DFT results

H/Si(001)-(2×1) with rebonded SB-type steps, reaction SiHCl(g) + H* → SiH2Cl* (insertion in a surface bond) at a surface Si atom that is rebonded to a step, 4.73 nm² cell | r2SCAN+rVV10 (remark: not checked against measurements) | reactant adsorption energy (negative if bound) -1.21 eV | reaction energy at the most stable site found, from separated reactants to product -2.57 eV
amorphous SiO2 surface with 4.1 OH nm⁻², etch step (*O)2SiF(OH) + HF(g) → (*O)SiF2(OH) + *OH (HF breaking the Si-O back bond), at a site where one Si atom starts bonded to F at 1.59, O at 1.59, O at 1.61, O at 1.63 Å, 1.45 nm² cell | rev-vdW-DF2//r2SCAN+rVV10 (remark: not checked against measurements; one patch of a glass that a learned potential made; one site of one small amorphous model; the reference surface relaxed to a lower form; the surface is metastable, as it has a lower form) | reactant adsorption energy before reaction (negative means binding) -0.68 eV | reaction energy relative to the separated reactants -0.28 eV | reaction energy from the separated reactants to the product, at the best site found -0.68 eV
otherwise hydrogen-covered silicon (001)-(2×1) surface, reaction SiCl4(g) → SiCl3* + Cl* (dissociative adsorption) at the two atoms of one dimer (bare Ge and bare Ge), 2.36 nm² cell | HSE06-D3(BJ)//r2SCAN+rVV10 with a ωB97M-V cluster correction (remark: not checked against measurements) | reactant adsorption energy (negative if bound) -0.56 eV | reaction energy from separated reactants to product -1.98 eV